| formula | symmetry | system | theory | volume per atom [A^3/atom] |
|---|---|---|---|---|
| In2GaAlN4 | R3m | - | PBEsol+D3 | 13.1 |
| orthorhombic MgSiN2 | Pna21 | +2.4% uniaxial strain along [100] | MACE-MPA-0 (machine-learned potential) | 11.0 |